{"formula": "LiAuSn", "sg": "P63/mmc", "case": "(10-10) surface, 12.3 Å film", "xc": "PET-OMAD-S (machine-learned potential)", "surface energy σ [J m⁻²]": 1.1}
{"formula": "monoclinic Y2ScInN4 (010)", "sg": "C2/m, no. 12", "case": "8.4 Å film", "xc": "SevenNet-l3i5 (machine-learned potential)", "surface energy σ [J m⁻²]": 1.9}
{"formula": "monoclinic CsK4 (010)", "sg": "C2/m, no. 12", "case": "7.4 Å film", "xc": "WC", "surface energy σ [J m⁻²]": 0.2}
{"formula": "tetragonal SrLaGaO4 (100)", "sg": "I4mm, no. 107", "case": "7.7 Å film", "xc": "LAK", "remark": "doubtful: it includes the strain energy of another functional's geometry", "surface energy σ [J m⁻²]": 1.1}
{"formula": "rhombohedral PbSnTe3 (11-20)", "sg": "R3m, no. 160", "case": "8.7 Å film", "xc": "PBE", "surface energy σ [J m⁻²]": 0.2}
{"formula": "CoCu2", "sg": "I4/mmm", "case": "(110) surface, 5.2 Å film", "xc": "r2SCAN", "remark": "doubtful: it includes the strain energy of another functional's geometry", "surface energy σ [J m⁻²]": 1.9}
{"formula": "face-centered cubic Au (111)", "case": "16.8 Å film", "xc": "EAM (force field)", "surface energy σ [J m⁻²]": 0.8, "expt.": "Au (Fm-3m): mean surface energy = 1.41 J/m² (near melting point)"}
{"formula": "Pb6S3SeTe2", "sg": "P2/m", "case": "(110) surface, 3.8 Å film", "xc": "LDA", "remark": "doubtful: it includes the strain energy of another functional's geometry", "surface energy σ [J m⁻²]": 0.6}